Formula; Space group; System; Method; Remark; Result
GaMe3/Re(0001) (bare surface); -; coverage 0.95 per nm², intact; rev-vdW-DF2; at best metastable, as a reacted form is lower in r2SCAN+rVV10; shortest interfacial Ga-Re bond, adsorbate Ga to substrate Re 2.71 angstrom
a-Al₂O₃ on a-InGaZnO₄; -; "O atom (bonded to 1 Zn at 1.94 Å, 1 Ga at 1.99 Å and 1 In at 2.10 Å; 2.8 Å from the defect's centre; 6.6 Å into the amorphous InGaZnO4 from the other interface) at an O vacancy with added 2 H (charge +4; 6.3 Å into the amorphous InGaZnO4 from the interface) in a stack"; HSE06 ΔSCF; "atoms' shifts narrowly missed their lab check; one small model of the interface; includes a wider rearrangement of the stack; an unsure alignment; the passivant doesn't stay bonded at the defect"; change in the same atom's O 1s binding energy on introducing the defect 1.16 eV
amorphous oxide with a metal composition of In:Ga:Zn = 2:1:3; -; "O atom (bonded to 1 In and 2 Ga; 2.88 Å from the defect) at an O vacancy holding one H (charge +1; as H on metal; the missing O was bonded to 1 Ga and 3 Zn; nearest metals Zn at 1.8 Å, Zn at 2.0 Å, Zn at 2.3 Å, Ga at 2.9 Å and Zn at 3.4 Å)"; r2SCAN; "such values missed their lab check; a learned potential made the glass"; "C_Q (e²qQ/h) of ¹⁷O 5.52 MHz; quadrupolar asymmetry parameter ηQ 0.42"
Ti2AlN; P63/mmc; Pt on N's site; RPBE on r2SCAN geometries; not checked against measurements; E_sol(Pt) vs. bulk Pt and N₂ 6.56 eV
Cu(100), with half a layer of Cl in fourfold hollows (c(2×2)); -; recoil ejection of Cu from the surface, kick along the outward normal to the Cu atom, which has 8 Cu-Cu and 2 Cu-Cl bonds to the surface and lies 1.66 Å below the highest atom, 1.01 nm² cell at 0 K, one trajectory after a recoil of 6.634 eV, the departing fragment being the kicked atoms with any ligands that hung on them, less any that have broken away; r2SCAN molecular dynamics; -; "m_sph of the departing fragment at t = 13.2 fs 0.00 μB; m_sph of the departing fragment at t = 24.2 fs 0.00 μB; m_sph of the departing fragment at t = 38.9 fs 0.00 μB; m_sph of the departing fragment at t = 51.82 fs 0.00 μB; m_sph of the departing fragment at t = 68.02 fs 0.00 μB; m_sph of the departing fragment at t = 85.64 fs 0.00 μB"
monoclinic HfO₂(1̄11) with a hydroxylated surface of 2.3 μ1-OH and 2.3 bridging OH per nm², in which 3.1 OH per nm² were replaced by F; -; recoil ejection of F from the surface, kick along the outward normal to the F atom, which has 2 F-Hf bonds to the surface and lies 1.11 Å below the highest atom, 1.31 nm² cell at 0 K; PBEsol on r2SCAN geometries; not checked against measurements; single-point removal energy of neutral F with no geometry optimization 7.65 eV
bare monoclinic-phase ZrO₂(1̄11); -; reaction SiH3(NiPr2) → SiH3* + NiPr2* (dissociative adsorption), 1.33 nm² cell; r2SCAN+rVV10; -; "vibrational zero-point contribution to the energy barrier from the adsorbed state -0.01 eV; zero-point energy of the transition state relative to that of the isolated reactants 0.01 eV; ΔZPE_ads (pre-reaction state) 0.02 eV; ΔZPE of reaction from the separated reactants to the product 0.03 eV"
surface step AlH(CH₃)₂(ads) → AlH(CH₃)(ads) + CH₃(ads) on Al/Rh-terminated RhAl(110) with a preadsorbed F coverage of 11.9 nm⁻²; -; 1.01 nm² cell; RPBE//rev-vdW-DF2; "the surface itself rearranges; an adsorbed state may be short-lived; it may split as it lands; the layer has a lower arrangement that the search missed; may include a further rebuilding of the surface"; barrier height from the adsorbed reactant to the transition state 0.17 eV
SiH₂I₂* dissociation to SiH₂I* + I* on the (110) face of Si-terminated Mo₃Si carrying 3.0 CO per nm²; -; 1.35 nm² cell; rev-vdW-DF2; "this method missed its lab check on clean surfaces' barriers; an adsorbed state may be short-lived"; reverse Ea relative to isolated adsorbed products 0.62 eV
AlN (0001̄) surface, H-covered; -; reaction CH3(g) + H* → CH4(g) (abstraction by a radical) at a surface N atom, H on three top atoms in four, 1.00 nm² cell; HSE06-D3(BJ)//r2SCAN+rVV10; its k-points omit Γ, so the gap may be too wide; energy of the slab's lowest unoccupied state relative to the vacuum level after reaction and removal of any gas-phase product -3.44 eV
the aqueous cleavage of the Hf-N bond of Hf(OH)3-NH2 (a cluster model of the oxidised surface of a nitride of Hf) by HF with H3O⁺; -; 3 further explicit waters, etchant at 1 mol/L, its parts already together, a path on which the metal first binds the new group; r2SCAN-D4/SMD//B3LYP-D4; "this method missed its lab check; includes the metal's uptake of water; the metal may hold too few waters"; "Gibbs free energy of association of the separated reactants into the reactant complex at 25 °C -165.1 kJ mol⁻¹; Gibbs energy of activation Δ‡G for TS1 measured from the isolated reactants (formation of the Hf-F bond, 25 °C) -126.3 kJ mol⁻¹; relative Gibbs energy ΔG of the intermediate (bond uncleaved, incoming non-water group bound to the metal, 25 °C, separated reactants as zero) -192.7 kJ mol⁻¹; relative free energy of TS2 at 25 °C (Hf-N cleavage, separated reactants taken as zero) -152.3 kJ mol⁻¹; product-complex free energy at 25 °C, referenced to the free reactants -206.3 kJ mol⁻¹"
2H-MoS2; P63/mmc; N on S's site next to W on Mo's site, 2H polytype, at the measured lattice, charge -1, atom: W with 1 N at 2.01 Å and 5 S at 2.41 to 2.42 Å, part of the defect; HSE06 ΔSCF on r2SCAN geometries; such values missed their lab check, which had only other elements; W 4f XPS chemical shift vs. W on the Mo site (q = 0) -0.40 eV
Ir; Fm3̄m; random substitution of iridium by tin, 2.9 per 100 lattice sites; r2SCAN on PBEsol geometries; -; electronic density of states at the Fermi energy, N(EF) 0.85 states/(eV atom)
heterobilayer of SnSSe over GaSe, AbbA CbA stacked, with the SnSSe layer's Se, Sn and S planes in that order going up; -; sites lettered from the bottom, anions in capitals, strained to a common lattice; optB86b-vdW; not checked against measurements; "VBM relative to the vacuum level above -6.234 eV; energy of the conduction band bottom with the top-side vacuum level set to zero -5.600 eV"
the reaction WH2Cp2* + H* → WH2(Cp)* + CpH* on W(110); -; -; harmonic transition-state theory on r2SCAN+rVV10//rev-vdW-DF2; "the same calculation in rev-vdW-DF2 missed its lab check on barriers; the saddle is only one stage's, and another may be higher; the barrier may be far too high, as the path may not begin at the reactant's lowest pose; DFT didn't follow the whole path"; log10 of the reverse reaction rate per site in s⁻¹ at unit coverages and 300 °C 1.5
(011̄2) surface of InF₃; -; ligand transfer F* + SiHCl(CH3)2 → Cl* + SiHF(CH3)2, which hands Cl to a top In atom (originally bonded to 6 F), 1.17 nm² cell; HSE06-D3(BJ)//r2SCAN+rVV10; not checked against measurements; "ΔE_min of the bound states found relative to the separated reactants -1.26 eV; ΔE from the most strongly bound state found to the isolated products 0.52 eV"
InAs(110) surface without adsorbates; -; reaction H2 → H* + H* (dissociative adsorption), 1.57 nm² cell; r2SCAN+rVV10; -; "r(H-As), bond formed, in the product geometry 1.52 angstrom; r(H-In), bond formed, in the product geometry 1.73 angstrom"
Ge(111), with one H on each top Ge atom; -; ordered monolayer of the alkene C10H20 (Ge-H* + R-CH=CH2 → Ge-CH2CH2R*, R = octyl); BEEF-vdW on rev-vdW-DF2 geometries; "not checked against measurements; a small difference, which magnifies errors"; reaction energy ΔEr per molecule inserted into the monolayer (from 3.61 to 4.81 molecules/nm², negative if downhill) -1.5 eV
β-Si₃N₄(0001) (NH₂: 6.0/nm², NH: 6.0/nm²); -; reaction N-H* + SnMe4 → N-SnMe3* + CH4 (first ligand exchange), 1.50 nm² cell; HSE06-D3(BJ)//r2SCAN+rVV10; r2SCAN+rVV10 missed its lab check on barriers; "energy barrier relative to the adsorbed reactants 1.90 eV; ETS relative to the separated reactants 1.34 eV; reverse activation barrier Ea,r with respect to the adsorbed products 2.27 eV; overall activation energy (maximum energy increase from any state to any later state, including desorption) 1.90 eV"
ordered ZnSe₀.₂₅S₀.₇₅; P4̄3m; Rh on the Zn site, an ordered alloy; r2SCAN with HSE06 band edges; "less sure for a partly filled d or f shell; the host's gap may be too narrow"; "trap level Et − Ev (+1/0) 0.69 eV; donor ionization energy (+1/0) 2.35 eV; acceptor ionization energy (0/-1) 2.19 eV; trap depth Ec − Et (0/-1) 0.85 eV"
polar o-phase HfO₂ (Pca21, No. 29) with S at an anion-site fraction of 6.25%; -; stress-free, Hf32O60S4 cell, uniform polarization reversal with the polar and spacer layers swapping roles; HSE06 on r2SCAN+rVV10 geometries; "not checked against measurements; may be too low, as this method's own top may lie elsewhere"; polarization switching barrier 64.2 meV per formula unit
amorphous In-Ga-Zn oxide (In:Ga:Zn = 2:1:2); -; "O atom (bonded to 2 Ga and 2 Zn; 3.24 Å from the defect) at an O vacancy holding two H (charge +2; as one H on metal and a hydroxyl; the missing O was bonded to 3 In and 1 Zn; nearest metals Zn at 1.9 Å, In at 2.1 Å, In at 2.2 Å, Ga at 3.7 Å and In at 3.8 Å)"; LAK on r2SCAN geometries; "such values missed their lab check; a learned potential made the glass"; C_Q (e²qQ/h) of ¹⁷O 3.93 MHz
SiCl₄(ads) → SiCl₃(ads) + Cl(ads) on acac-precovered (2.6 nm⁻²) Co/Si-terminated CoSi(100); -; 1.56 nm² cell, acac: acetylacetonate; r2SCAN+rVV10//rev-vdW-DF2; "the same calculation in rev-vdW-DF2 missed its lab check on clean surfaces' barriers; the slab's lower magnetic state isn't used"; "barrier height from the adsorbed reactant to the transition state 1.75 eV; ETS relative to the gas-phase reactant 1.30 eV"
silicon (100) surface (2×1) whose dimers each carry one hydrogen atom and one NH₂ group, with all the groups on the same side of the row; -; O atom (bonded to 2 Si of the surface) of reacted N2O (split into N2 (with no bond to the surface) and O (on Si)), coverage 0.85 per nm²; HSE06 ΔSCF on r2SCAN+rVV10 geometries; other products may be lower; O 1s core-level binding energy (CLBE, from the surface's pre-adsorption vacuum level, aligned to one measured peak) 535.34 eV
low quartz (SiO₂); -; complex formed by P on the Si site and the O self-interstitial, net spin 0 μB at charge +1 and 1 μB at charge 0, in a metastable form at charge 0; HISS; "a lower electronic state was found; one vibration describes it poorly; from an extrapolated curve; such barriers missed their lab check, and real ones can be far lower"; "classical barrier for electron capture at charge state +1 (configuration-coordinate diagram) 0.00 eV; Marcus electron-capture barrier, q = +1 0.01 eV; Marcus barrier for valence-band hole capture by the 0 charge state 0.12 eV"
the product complex of the gas-phase protolysis TaH3Br2 + H2 → TaH4Br + HBr; -; singlet; PBE0-D3(BJ)//ωB97X-D3(BJ); not checked against measurements; enthalpy at 298 K with respect to the infinitely separated reactants 149.0 kJ mol⁻¹
wurtzite GaN; P63mc; B on N's site, charge -1, 1 unpaired electron, no free-carrier scattering, 1e20 defects/cm³; PBEsol (partly with r2SCAN force constants) + T-matrix and Boltzmann transport; "the same calculation in r2SCAN missed its lab check on dopants that give free carriers; the defect's scattering is probably a little low; leaves out scattering by the defect's spin or reorientation; the change in the bonds probably reaches beyond the atoms calculated; from a small supercell, whose images affect the defect strongly"; "phonon thermal conductivity normal to the c-axis at room temperature 96.9 W m-1 K-1; lattice contribution to the thermal conductivity in the c direction at room temperature 98.5 W m-1 K-1"
the aqueous cleavage of the Si-Si bond of Si(OH)F-Si on an edge of a ten-atom cage cut from silicon and capped with H, as on a (100) face (a cluster model of silicon) by NH2O⁻; -; 3 further explicit waters, etchant at 1 mol/L, associative path; LC-ωPBE-D3(BJ)/SMD//B3LYP-D4; "this method missed its lab check; the change with temperature is unreliable"; log10 of the per-bond transition state theory rate in s⁻¹ at 80 °C in 1 M etchant 7.9
gas-phase protolysis Rh(C2H4)2(acac) + HBr → Rh(C2H4)2Br + Hacac; -; Hacac: acetylacetone (enol), acac: acetylacetonate; r2SCAN-D4//ωB97X-D3(BJ); the same calculation in ωB97M-V missed its lab check on transition metals' reaction enthalpies; heat of reaction ΔH at 298 K 42.5 kJ mol⁻¹
reaction of Al(C₂H₅)₂I with HI to form Al(C₂H₅)I₂ and C₂H₆ in the gas phase; -; -; transition-state theory with Eckart tunneling on ωB97M-V//ωB97X-D3(BJ); this method missed its lab check on rates; "common logarithm of the limiting high-pressure reaction probability per collision at 100 °C -5.9; common logarithm of the limiting high-pressure reaction probability per collision at 200 °C -5.6; common logarithm of the limiting high-pressure reaction probability per collision at 300 °C -5.3; common logarithm of the limiting high-pressure reaction probability per collision at 400 °C -5.1"
pristine wurtzite ZnO(101̄0); -; "F atom (in ClF2; bonded to Cl) of reacted ClF3 (split into ClF2 (on O and Zn) and F (on Zn)), coverage 0.75 per nm²"; r2SCAN ΔSCF on r2SCAN+rVV10 geometries; "not checked against measurements; other products may be lower; less sure, as electrons probably drifted into a level that the hole pulls down"; "F 1s chemical shift referenced to gas-phase ClF₃, mean of 3 F bonded to Cl -2.86 eV; final-state effect on the F 1s BE shift, referenced to F bonded to Cl in the gas-phase ClF₃ molecule (average of 3 such atoms) -2.50 eV"
near-interface Si dangling bond backed by three C, SiO₂ on 4H-SiC(112̄0); -; 0.8 Å into the 4H-SiC from interface 1, total charge 0, reaction: Si-H + H2O → Si-OH + H2; r2SCAN; "one path at one site in one model; the reactants have a lower arrangement; the products have a lower arrangement; not checked against measurements"; reaction energy 1.20 eV